First-principles data

Formula, Symmetry, Functional, Result
CrEuF₆, Fm-3m, r²SCAN+U, mean Bader basin volume V_Bader of Eu 15.7 Å³; mean Bader basin volume V_Bader of Cr 7.4 Å³; mean Bader basin volume V_Bader of F 16.6 Å³
indium sesquitelluride (In₂Te₃), C2/m, r²SCAN+rVV10, mean Bader basin volume V_Bader of In 19.9 Å³; mean Bader basin volume V_Bader of Te 40.9 Å³
Sr4Pd2In3, C2/m, r2SCAN, mean Bader basin volume V_Bader of Sr 24.9 Å³; mean Bader basin volume V_Bader of Pd 29.8 Å³; mean Bader basin volume V_Bader of In 39.0 Å³
Mn₄YCaGe₄, P4/mmm, r2SCAN, mean Bader basin volume V_Bader of Ca 14.0 Å³; mean Bader basin volume V_Bader of Y 16.2 Å³; mean Bader basin volume V_Bader of Mn 14.6 Å³; mean Bader basin volume V_Bader of Ge 24.1 Å³
Nb3V3Pt2, Pmm2, r2SCAN, mean Bader basin volume V_Bader of Nb 14.7 Å³; mean Bader basin volume V_Bader of V 11.8 Å³; mean Bader basin volume V_Bader of Pt 23.4 Å³
cesium trifluorostannate (CsSnF₃), Pnma, r2SCAN, mean Bader basin volume V_Bader of Cs 35.8 Å³; mean Bader basin volume V_Bader of Sn 25.4 Å³; mean Bader basin volume V_Bader of F 16.6 Å³
RhBa₆N, C2/m, r²SCAN+rVV10, mean Bader basin volume V_Bader of Ba 47.5 Å³; mean Bader basin volume V_Bader of Rh 43.5 Å³; mean Bader basin volume V_Bader of N 20.6 Å³
Ag8Zn3In2, P2/m, r2SCAN, mean Bader basin volume V_Bader of Ag 18.7 Å³; mean Bader basin volume V_Bader of Zn 14.4 Å³; mean Bader basin volume V_Bader of In 20.1 Å³